We ran DFT (PBEsol) on CdCN2 [I-42d, #122] and found that its m_e* is 0.83 m₀.
We ran r2SCAN meta-GGA on Sr3Al3Ge2NbO14 [P321, #150] (remark: doubtful) and found that its m_e* is 2.11 m₀.
We ran r2SCAN meta-GGA on HgPb3STe3 [R3m, #160] (remark: doubtful: the gap is so narrow that the bands may be inverted) and found that its m_e* is 0.19 m₀.
When SnLa2N2Se2 [I4/mmm, #139] is calculated with MGGAC, the m_e* is 0.23 m₀.
When RbCaH3 [Pm-3m] is calculated with r2SCAN meta-GGA, the m_e* is 0.51 m₀.
When HfZrN2O [I4mm] is calculated with r2SCAN meta-GGA (remark: doubtful), the m_e* is 0.36 m₀.
When SrNaSb [P6_3/mmc, #194] is calculated with HSE12, the m_e* is 0.13 m₀.
When ordered SnHg0.5Zn0.5S2 [Cm, #8] is calculated with r2SCAN meta-GGA, the m_e* is 0.20 m₀.
We ran DFT (PBEsol) on VMg2O3 [Immm, #71] (-1% uniaxial deformation along [010]) and found that its m_e* is 0.40 m₀.
We ran r2SCAN+D3(BJ) on C2N4O4Se3 [C2/c, #15] and found that its m_e* is 2.10 m₀.
When C10H10O4Se2 [P-1, #2] is calculated with r2SCAN+rVV10 (remark: doubtful), the m_e* is 1.71 m₀.
When Tl3SeO4F [I4/mcm, #140] (+2.4% [001] uniaxial strain, lateral dimensions fixed) is calculated with DFT (PBEsol), the m_e* is 0.52 m₀.
We ran HSE06+D3(BJ) on C4H4TlI3N2 [P-1, #2] (under 2 GPa pressure) (remark: doubtful) and found that its m_e* is 1.11 m₀.
We ran HSE06+D3(BJ) on ZrTeFI [R3m, #160] (fixed ZrTeHI cell) and found that its m_e* is 0.41 m₀.
When VNO2F6 [Cmmm, #65] is calculated with LDA+U (remark: doubtful: it relaxed to a cell whose proportions differ from the given one's by over 8%), the m_e* is 7.67 m₀.
We ran optPBE-vdW on rhombohedral NbKO3 (applied [11-20]–[1-100] shear of +0.75%) and found that its m_e* is 0.84 m₀.
When C6H12N3OP [R3m, #160] (under 4 GPa pressure) is calculated with r2SCAN+D3(BJ), the m_e* is 0.94 m₀.
When KTlO [C2/m] (-0.8% uniaxial strain along [100]) is calculated with GLLB-SC, the m_e* is 0.49 m₀.
We ran PBEsol+D3(BJ) on Ga2ZnSe4 [Fd-3m, #227] and found that its m_e* is 0.04 m₀.
We ran r2SCAN meta-GGA on TiPbO3 [Amm2, #38] and found that its m_e* is 0.90 m₀.
We ran DFT-LDA on SnPb2CdS4 [C2/m, #12] and found that its m_e* is 0.23 m₀.
We ran DFT (PBEsol) on SnIn2ZnO6 [R3, #146] and found that its m_e* is 0.17 m₀.
We ran DFT (PBEsol) on thortveitite-type Mg2As2O7 [C2/m, #12] (+2% uniaxial deformation along [010]) and found that its m_e* is 0.39 m₀.
When C6H4N2O4 [P2_1/c, #14] is calculated with r2SCAN+D3(BJ), the m_e* is 2.83 m₀.